When interstitial P in Ti2AlC [P63/mmc] (most stable site, P next to 3 Al and 6 Ti, P taken from PH3 with release of H2) is calculated with PBEsol on rescaled r2SCAN geometries (remark: not checked against measurements), the solution energy (without zero-point energy) is -0.59 eV and the solution energy (with zero-point energy from r2SCAN) is -0.77 eV.

We ran r2SCAN-D4/SMD//B3LYP-D4 on aqueous Hf–N bond cleavage by HF and H$_3$O⁺ in the Hf(OH)$_3$-NH$_2$ cluster model of an oxidized hafnium nitride surface (extra explicit H2O: 3, etchant: 1 mol/L, preassociated, pathway: metal binds incoming ligand first) (remark: this method missed its lab check; the metal has fewer neighbors than in many solids, so may react far more easily than its film; the metal may hold too few waters; ωB97M-V's barriers on metals are below measured ones) and found that its Gibbs energy barrier at 25 °C (largest rise from the reactants or any minimum reached first) is 40.3 kJ/mol and its log10 of the Eyring rate per bond in s⁻¹ (25 °C, 1 mol/L of preassociated etchant) is 5.7.